Calculated properties

formula & symmetry & case & functional & work function Φ [eV] \\
\hline
VGe & #198 & (201)-oriented surface & r²SCAN & 4.44 \\
CeRh2Au & P4/mmm & (110) surface & r²SCAN & 3.78 \\
Ce$_4$Pd$_3$Sb$_8$ & #115 & (114)-oriented surface & r²SCAN & 4.06 \\
Ga2Se3 & P-3m1 & (0001) surface & r²SCAN+rVV10 & 6.12 \\
NbCo2B4 & Immm & (015) surface, no spin & r²SCAN & 4.68 \\
TaPt3 & Pmmn & (021) surface & r²SCAN+rVV10 & 5.19 \\
Ca5Si3 & I4/mcm & (102) surface & GGA-PBEsol & 3.02 \\
SrIn3 & P63/mmc & (10-10) surface & GGA-PBEsol & 3.05 \\
Sc2SbS & Pnma & (210) surface & r²SCAN+rVV10 & 3.57 \\
Zr$_5$Si$_3$N & #193 & (10$\bar{1}$0)-oriented surface & r²SCAN & 4.30 \\
YAlC & #63 & (150)-oriented surface & vdW-DF3-opt2 & 3.65 \\
Hf$_2$Ti$_3$Si$_4$ & #14 & (20$\bar{1}$)-oriented surface & r²SCAN & 4.12 \\